LaMnGe [P4/nmm], neutral Mn vacancy, 24-atom cell, from the pure elements
functional: PET-OMat-S (machine-learned potential)
formation enthalpy: 0.75 eV